HgZn5Te6 [Cm] was studied in HSE06@PBE, where its theoretical energy gap equals 1.64 eV.

Within PET-OMAD-S (machine-learned potential), GaAl5P3As3 [P3m1] is found to have a ΔHf of -0.47 eV per atom.